First-principles data

Formula, Space group, Case, Theory, Co magnetic moment at the saddle point [μB]
Mo3Si, Pm-3n, "cobalt diffusion via vacancies, substitutional on the Mo site, paired with V_Mo", optB86b-vdW on r²SCAN geometries, 0